Computed values

- cubic Ti3SbH(111) surface (space group Pm-3m, no. 221): r2SCAN workfunction 4.15 eV
- Ti2CO (space group I41/amd), (101) surface: r2SCAN workfunction 2.07 eV
- tetragonal titanium diantimonide (TiSb2) (space group I4/mcm, no. 140), (101) surface plane: r²SCAN+rVV10 E_surf 1.17 J/m2
- enargite-type copper thiophosphate: r²SCAN, without spin-orbit coupling, over all directions me* 0.85 m₀
- rhombohedral GdBiTe3 (space group R3m, no. 160): r²SCAN+rVV10, without spin-orbit coupling, averaged at 300 K, over all directions avg. mh* 0.67 m₀
- cubic Gd3Pd6Ga2(100) surface (space group Im-3m, no. 229): r2SCAN E_surf 1.35 J/m2
- monoclinic Cu2ZnSiTe2Se2 (space group C2, no. 5), neutral Cu vacancy defect, in the copper-rich limit: r2SCAN formation energy 0.07 eV
- trigonal Hg5Te4Se (space group P3m1, no. 156): r²SCAN+rVV10 mean atomic volume 33.6 Å³ per atom
- tetragonal Mn11Pd21 (space group P4/mmm, no. 123): r2SCAN largest site-resolved magnetic moment 4.26 μB, magnetic polarization J 0.52 T, magnitude of the spin polarisation P at the Fermi energy 16 %, energy of the lowest non-ferromagnetic order relative to the ferromagnetic state -91 meV per magnetic atom; vs experimental value: ordered moment = 4 μB (for Mn, neutron diffraction)
- monoclinic Mg2NiNb2O8 (space group C2/c, no. 15): HSE06 calculated minimum direct energy gap 4.74 eV
- alpha-manganese molybdate: r²SCANh net magnetization 0.00 μB per atom
- KAlMo2O8 (space group P-3m1): r²SCAN+rVV10 K0 50 GPa
- tetragonal Th2Ni2Hg (space group P4/mbm, no. 127): r2SCAN calculated bandgap energy 0.00 eV
- orthorhombic calcium metaborate (CaB2O4) (space group Pbcn, no. 60): HSE06 calculated bandgap energy 7.13 eV
- tetragonal Ca3Ni4B4N3 (space group I4/mmm, no. 139): r2SCAN net magnetization 0.00 μB per atom
- tetragonal AgZn2BO4 (space group I-42m, no. 121), gap: HSE06, wavelength: 589, thickness: 500: r²SCAN with independent particles and HSE06's gap polarization-dependent absorption edge shift 0.14 eV, linear absorption coefficient at a wavelength of 589 nm 0.00 per μm, theoretical maximum solar cell efficiency for a film 500 nm thick 2.2 %, electronic contribution to the relative permittivity at the independent-particle level 3.89